Simulation summary

Task: estimate the DFT (r2SCAN) result for tetragonal W₂SiP in P4mm.
Answer: average volume per atom 13.9 Å3/atom

Task: estimate the r2SCAN+rVV10 result for monoclinic TiNb₂S₆ in C2/m.
Answer: L* value 68, CIELAB a* -1, CIE 1976 b* coordinate 20 and chroma in the CIE L*a*b* colour space 20

Task: estimate the r2SCAN+rVV10 result for orthorhombic SbSBr in Pnma.
Answer: shear modulus 13.2 GPa, Young's modulus 33.4 GPa, Poisson's ratio ν 0.27, ρ 4.83 g cm⁻³, modulus of hydrostatic compression 22.7 GPa and universal anisotropy index A^U 0.88
Experimentally, SbSBr (Pnma) has a density of 4.94 g/cm³ (298 K, X-ray).

Task: estimate the r2SCAN+rVV10 shifted to the HSE06 gap result for TlPbNpBr6 in Cc.
Answer: long-wavelength limit of the optical refractive index n∞ 2.04, clamped-ion dielectric permittivity ε(∞) 4.16, refractive index n (λ = 589 nm) 2.10, long-wavelength birefringence 0.106, birefringence at a wavelength of 589 nm 0.124 and Abbe no. 23

Q: What does hybrid DFT (HSE06) give for rhombohedral Cs₂Pa(BO₃)₂ in R-3m?
A: The largest sphere-integrated Pa moment magnitude is 0.80 μ_B.

Q: What does r2SCAN+U give for GaCr2O6 in P42/mnm?
A: The real part of the dielectric constant at a wavelength of 633 nm is 0.68 and the ε″(633 nm) is 2.5.

Q: What does r2SCAN+rVV10 give for cubic GaTa₄Te₄S₄ in F-43m?
A: The average volume per atom is 24.4 Å3/atom.

Q: What does r2SCAN+rVV10 give for monoclinic C₁₄H₁₈CuIN₄S₂ in C2/c?
A: The electron effective mass m* is 17.00 mₑ.

Task: estimate the r2SCAN+rVV10 result for orthorhombic TiNF in Pmmn.
Answer: effective hole mass parallel to b 0.19 mₑ and a-axis hole effective mass 0.35 mₑ

Task: estimate the hybrid DFT (HSE06) result for rhombohedral NaCa₂NpO₆ in R3.
Answer: theoretical band-gap energy 3.28 eV

Q: What does DFT (r2SCAN) give for rhombohedral Fe₃Pt in R-3m?
A: The elastic stiffness constant C11 is 342 GPa, the elastic stiffness constant C12 is 164 GPa, the elastic stiffness constant C13 is 98.5 GPa, the elastic stiffness constant C33 is 378 GPa, the elastic stiffness constant C44 is 60.4 GPa and the elastic stiffness constant C14 is -44.0 GPa.

Q: What does DFT (r2SCAN) give for monoclinic CmAsO₃ in P2₁/m?
A: The average Bader volume of Cm is 16.9 Å^3, the Bader volume averaged over As sites is 12.0 Å^3 and the Bader volume averaged over O sites is 12.7 Å^3.

Task: estimate the DFT (r2SCAN) result for monoclinic Zr₄CuSi₄ in C2/m.
Answer: ρλ figure of merit along the worst transport axis 24.1 ×10⁻¹⁶ Ω m²

Task: estimate the DFT (r2SCAN) result for tetragonal LaNbAsO in P4/nmm.
Answer: occupation n_5d per La atom 1.4, mean energy of the filled lanthanum 5d states measured from the Fermi level -3.78 eV, occupation n_4f per La atom 0.2, mean energy of the filled lanthanum 4f states measured from the Fermi level -2.95 eV, occupation n_4d per Nb atom 4.2 and mean energy of the filled niobium 4d states measured from the Fermi level -1.87 eV

Q: What does DFT (r2SCAN) give for Sillén X1 phase BaBiO₂Br?
A: The magnitude of the Bi quadrupole coupling constant is 383 MHz, the highest Bi NQR frequency is 62.9 MHz, the O-site Vzz is 5.89 ×10²¹ V/m², the η of the EFG at O is 0.78, the magnitude of the O quadrupole coupling constant is 3.65 MHz and the highest O NQR frequency is 1.00 MHz.

Task: estimate the DFT (r2SCAN) result for orthorhombic CsLu₂F₇ in Cmmm.
Answer: theoretical direct gap Eg^dir 6.91 eV

Q: What does DFT (r2SCAN) give for orthorhombic CaYPd₂Si₄ in Amm2?
A: The unscreened plasma energy of the conduction electrons is 5.00 eV, the lowest principal unscreened plasma frequency is 3.70 eV, the position of the lowest plasmon resonance is 16.08 eV, the solar absorptivity of the opaque material is 44 %, the visible light transmittance of a 10 nm film is 37 % and the width of the hyperbolic region is 0.00 eV.

Task: estimate the r2SCAN+rVV10 result for monoclinic C₈H₇BrClNO in P2₁/c.
Answer: occupation n_2p per C atom 2.7, barycentre of the filled part of the C 2p band referenced to the valence band edge Ev -4.92 eV, occupation n_1s per H atom 0.6, barycentre of the filled part of the H 1s band referenced to the valence band edge Ev -5.99 eV, occupation n_2p per O atom 4.7 and barycentre of the filled part of the O 2p band referenced to the valence band edge Ev -3.36 eV

Q: What does r2SCAN+U give for triclinic MnV₃Sb₂(PO₄)₆ in P1?
A: The DOS effective mass md* of the conduction band is 9.3 mₑ, the effective density of states in the conduction band at room temperature is 7.1e+20 per cm³, the energy of the next same-spin conduction band above the lowest conduction band is 0.01 eV, the energy separation to the opposite-spin conduction band minimum is 0.98 eV, the hole effective mass is 21 mₑ and the density of states effective mass of holes is 10 mₑ.

Task: estimate the DFT (r2SCAN) result for TiW8 in I4/mmm.
Answer: B0 293 GPa

Q: What does DFT (r2SCAN) give for monoclinic AgPS₂ in C2/c?
A: The average volume per atom is 22.3 Å3/atom.

Task: estimate the r2SCAN+U result for orthorhombic BaSm₂CuO₅ in Pnma.
Answer: E_form -3.00 eV atom⁻¹

Q: What does DFT (r2SCAN) give for tetragonal Mg₅Pd₄In in P4/mmm?
A: The E_form is -0.61 eV atom⁻¹.

Q: What does DFT (r2SCAN) give for Hf3Cu in P4/mmm?
A: The theoretical band-gap energy is 0.00 eV.

Q: What does DFT (r2SCAN) give for hexagonal Li₂Au₂GaGe in P-6m2?
A: The ρλ figure of merit along the worst transport axis is 11.8 ×10⁻¹⁶ Ω m².

Q: What does DFT (r2SCAN) give for LaMgCu10 in Pmmm?
A: The L* value is 83, the CIELAB a* is 3, the CIE 1976 b* coordinate is 7 and the chroma in the CIE L*a*b* colour space is 7.

Task: estimate the r2SCAN+rVV10 shifted to the HSE06 gap result for monoclinic Ti₄OTe₉I₄ in C2/c.
Answer: theoretical absorption onset relative to the band gap 0.16 eV, direct absorption onset at α = 10 μm⁻¹ 1.76 eV, coefficient of direct absorption for 589 nm light 19 per μm and limiting efficiency of a 0.5-micrometre-thick solar cell based on the direct absorption spectrum 28.2 %

Q: What does hybrid DFT (HSE06) give for orthorhombic Li₂HgAlF₈ in Cmmm?
A: The largest sphere-integrated Hg moment magnitude is 0.33 μ_B and the largest sphere-integrated F moment magnitude is 0.18 μ_B.

Q: What does r2SCAN+rVV10 give for tetragonal Ga₂SnSb in I-42d?
A: The Ga 4s partial density of states at the Fermi level per eV per Ga atom is 0.022, the Ga 4p partial density of states at the Fermi level per eV per Ga atom is 0.40, the Sn 5s partial density of states at the Fermi level per eV per Sn atom is 0.011, the Sn 5p partial density of states at the Fermi level per eV per Sn atom is 0.81, the Sb 5s partial density of states at the Fermi level per eV per Sb atom is 0.013 and the Sb 5p partial density of states at the Fermi level per eV per Sb atom is 0.38.

Task: estimate the r2SCAN+rVV10 result for monoclinic Na₂InAsTe₄ in P2/m.
Answer: theoretical band-gap energy 0.29 eV

Q: What does DFT (r2SCAN) give for orthorhombic RbNaReH₉ in Pnma?
A: The c-axis hole effective mass is 3.8 mₑ, the effective hole mass parallel to b is 9.1 mₑ and the a-axis hole effective mass is 18 mₑ.

Q: What does DFT (r2SCAN) give for tetragonal MoRhPt in I4mm?
A: The unscreened plasma energy of the conduction electrons is 6.85 eV, the lowest principal unscreened plasma frequency is 4.30 eV, the Q_LSP (−ε′/ε″) at 633 nm is 0.37, the solar absorptivity of the opaque material is 27 %, the visible light transmittance of a 10 nm film is 11 % and the width of the hyperbolic region is 0.00 eV.